* amorphous CaMgSi2O6, reaction Mg-O + NH3 → Mg-NH2 + H-O of one molecule with one Mg-O bond, at one 1.96 Å bond picked as typical, with the attacked Mg bonded to 4 O, and the leaving O to 1 Si, 1 Mg and 1 Ca at angles of 104° and 127° to the bond, with the molecule beside it, before it reacts: r²SCAN+rVV10 (remark: a learned potential made the glass; other bonds change too) Bader charge of the attacked Mg 1.68 e, Bader charge of the leaving O -1.61 e, Bader charge of the molecule's N -1.28 e, Bader charge of the transferred H 0.37 e